Task: estimate the r2SCAN+rVV10 result for the band of the antisymmetric Si-H stretch of SiH3 bonded to Ge (2 modes per cell) at the reacting site after the step SiH3CH3(g) → SiH3* + CH3* (at the two atoms of one dimer (bare Ge and bare Ge)) on Si(001)-(2×1) surface terminated with hydrogen except at the reaction site (slab model with a cell area of 2.4 nm²) (remark: not checked against measurements; this method's intensities are noisy on Si and Ge, and weak ones by twofold or more; the product may have lower forms).
Answer: absolute IR intensity A per cell (E-field perpendicular to the surface) 0.3 km/mol

Q: What does DFT (PBEsol) give for the band of the rock of CH3 bonded to N (mixed with the antisymmetric deformation of CH3 bonded to N; the highest in wavenumber of 5 such; one mode per cell) at the reacting site after the step O-H* + SiMe2(NMe2)2 → O-SiMe(NMe2)2* + CH4 on α-cristobalite SiO2(101) slab bearing 4.9 single silanols (≡Si-OH) per square nanometer of surface (slab model with a cell area of 1.6 nm²) (remark: not checked against measurements; the product may have lower forms; rough, from few k-points)?
A: The sum of the two in-plane components of the infrared intensity per cell is 82 km/mol.